First-principles data

An O atom (bonded to 2 Ga and 1 Zn; 2.88 Å from the defect) at an O vacancy holding two H (charge 0; as two H on metals; the missing O was bonded to 3 Ga; nearest metals Ga at 2.1 Å, Ga at 2.3 Å, Ga at 2.9 Å, Zn at 3.0 Å and Ga at 3.2 Å) in amorphous In-Ga-Zn oxide (In:Ga:Zn = 1:4:1) was studied in r²SCAN (remark: not checked against measurements; a learned potential made the glass; includes a lasting rearrangement of the glass; with the core hole its sign may differ), where its O 1s binding energy shift without final-state effects, relative to the O average in the defect-free film equals -0.73 eV and its ΔEB(O 1s, initial state) with respect to the same site in the defect-free cell equals -0.35 eV.
The etch step (*Ge)SiHCl2 + HF(g) → *GeH + SiHCl2F(g) (HF breaking the last Si-Ge back bond) on H/Ge(111) at a coverage of one H on every top-layer Ge atom (periodic slab with a lateral area of 1.25 nm²) was studied in r²SCAN+rVV10, where its Si-F distance at the transition state (a bond that the reaction forms) equals 1.91 Å, its Ge-H distance at the transition state (a bond that the reaction forms) equals 1.86 Å, its fluorine–hydrogen separation in the transition state for the bond that breaks equals 1.17 Å, its silicon–germanium separation in the transition state for the bond that breaks equals 2.64 Å and its lower limit of the transition-state imaginary vibrational frequency equals 936 1/cm.
The sulfur-sulfur pair (SO–SO) in monoclinic HfO2 (No. 14) (charge -1, spin 1/2, on the O site with 3 Hf at a mean 2.08 Å and the O site with 3 Hf at a mean 2.08 Å, about C1 symmetry, nucleus: Hf with 7 O at 2.04 to 2.28 Å, 3.35 Å from the atom with the most spin) was studied in r²SCAN on HSE06 geometries (remark: hardly checked against measurements for such a metal; the orbital term is left out, and may be large; the isotropic part lacks core polarization), where its ¹⁷⁷Hf isotropic hyperfine parameter a_iso equals -11.5 MHz and its ¹⁷⁷Hf anisotropic hyperfine parameter b (A∥ = a + 2b) equals 1.40 MHz.
Within BEEF-vdW on rescaled rev-vdW-DF2 geometries, the Mo(111) slab with a single Ti-for-Mo substitution at 5.2 Å depth (remark: the same calculation in rev-vdW-DF2 missed its lab check on pure metals) is found to have a substitution energy of Ti for Mo relative to bulk Ti and bulk Mo of -0.56 eV.
polar orthorhombic (Pca21) ZrO2 (clamped to the polar phase's (101) plane at -1% biaxial strain, in its own lowest orientation) was studied in r²SCAN+rVV10, where its volume per cation equals 33.51 Å³ and its mean in-plane stress (tensile positive) equals -3.9 GPa.
An O atom (of a hydroxyl; neighbours Zn at 1.87 Å (which has 4 O), Zn at 1.93 Å (4 O); H at 0.972 Å; 0.97 Å from the defect) at interstitial H (charge +1; as a hydroxyl; nearest metals Zn at 2.4 Å, Zn at 2.5 Å, Ga at 2.6 Å, Zn at 2.7 Å and Ga at 3.4 Å) in amorphous GaZnO_x (Ga/Zn = 1/2) was studied in LAK on r²SCAN geometries (remark: such values missed their lab check; a learned potential made the glass; includes a lasting rearrangement of the glass; the sign means little, as η is near 1), where its C_Q(¹⁷O) equals -6.26 MHz and its asymmetry parameter η of the electric field gradient tensor equals 0.93.
Within r²SCAN+rVV10, the reaction AsH3(g) → AsH2* + H* (dissociative adsorption; AsH2 goes to the Ga atom and H to the N atom) at two bonded surface atoms (bare Ga and bare N) on clean (110) surface of GaAs (1.35 nm² slab cell) is found to have a qB(reacting N, TS) of -1.47 e, a qB(reacting Ga, TS) of 1.01 e, a qB(reacting As, TS) of 0.40 e and a qB(reacting H, TS) of 0.13 e.
Within PBEsol on rescaled r²SCAN geometries, an unsupported 0.67-nm-thick nanosheet with (100) faces, made of TaC (No. 225) (number of atomic layers N = 3) is found to have a DOS at EF of 0.311 states/(eV atom).
Within PBE0-D3(BJ)//ωB97X-D3(BJ), the gas-phase dissociative ionization e⁻ + BMe2(dmae) → BMe2⁺ + dmae + 2 e⁻ (dmae: 2-dimethylaminoethoxo) (remark: not checked against measurements) is found to have a thermochemical threshold at 0 K of 11.67 eV.
Within r²SCAN, the boron-manganese pair (BGa–MnGa) in wurtzite GaN (charge +1, C1 symmetry, local vibrational mode: the 3rd highest of 10) (remark: may lie within the host's longitudinal optical band) is found to have an isotopic shift Δν in the harmonic approximation (¹⁰B relative to ¹¹B at the B atom of the defect) of 14.0 1/cm.
Within rev-vdW-DF2 + harmonic transition-state theory, inward diffusion of B at the Ru(10-10) surface (1.4 B atoms/nm², from its most stable site on the surface to that up to 2.15 Å deep) (remark: not checked against measurements) is found to have a lg(k/s⁻¹) at 200 °C of -3.0, a lg(k/s⁻¹) at 300 °C of -0.2 and a lg(k/s⁻¹) at 400 °C of 1.7.
The vacancy-hydrogen pair (Va_Be–H_i) in wurtzite BeO (charge -1, Cs symmetry, local vibrational mode: the highest of 3, mainly a stretch of O-H) was studied in r²SCAN, where its single-mode anharmonic fundamental ν01 equals 2992 1/cm, its anharmonic v = 0 → 2 transition wavenumber equals 5725 1/cm, its anharmonic fundamental ν01 after H → D isotopic substitution equals 2228 1/cm, its anharmonic H/D frequency ratio equals 1.343 and its (ν_anh − ν_harm)/ν_harm equals -7.4 %.